Task: estimate the PBEsol result for Cl diffusion along the coincidence interface of Mo(110) with Si-terminated 3C-SiC(111) (matched at 6:5 surface cells, rotated by 19.5°, SiC strained by 2.3% and 0.2%) (remark: the same calculation in r2SCAN missed its lab check; an idealized interface).
Answer: migration barrier of the pair of substitutional Cl and a vacancy on Mo sites (along [-111]) 2.46 eV, migration barrier of the Cl interstitial or interstitialcy (along [-111]) 1.46 eV and migration barrier of the Cl interstitial or interstitialcy (along [1-12]) 1.82 eV